Calculated properties

compound	space group	functional	remark	result
Mg1 Mn2 O6 Sn1	#146	r²SCAN+U and HSE06	signs depend on the cell's orientation	piezoelectric coefficient e11 0.47 C/m2; piezoelectric coefficient e14 -0.22 C/m2; piezoelectric coefficient e15 0.21 C/m2; piezoelectric coefficient e22 -0.01 C/m2; piezoelectric coefficient e31 0.16 C/m2; piezoelectric coefficient e33 0.42 C/m2
C6H15NO8	#4	r²SCAN+rVV10 and r²SCAN	signs depend on the cell's orientation	piezoelectric coefficient e14 -0.05 C/m2; piezoelectric coefficient e16 0.03 C/m2; piezoelectric coefficient e21 0.13 C/m2; piezoelectric coefficient e22 0.73 C/m2; piezoelectric coefficient e23 0.19 C/m2; piezoelectric coefficient e25 -0.02 C/m2
Cr2 In1 Mn1 O6	#1	r²SCAN+U and HSE06	signs depend on the cell's orientation	piezoelectric coefficient e31 -0.10 C/m2; piezoelectric coefficient e32 0.02 C/m2; piezoelectric coefficient e33 -0.93 C/m2; piezoelectric coefficient e34 -0.36 C/m2; piezoelectric coefficient e35 0.02 C/m2; piezoelectric coefficient e36 0.01 C/m2
Ca1 Fe4 O16 P4	#1	r²SCAN+U and HSE06	signs depend on the cell's orientation	piezoelectric coefficient e11 -0.29 C/m2; piezoelectric coefficient e12 -0.53 C/m2; piezoelectric coefficient e13 -0.26 C/m2; piezoelectric coefficient e14 0.21 C/m2; piezoelectric coefficient e15 0.04 C/m2; piezoelectric coefficient e16 0.28 C/m2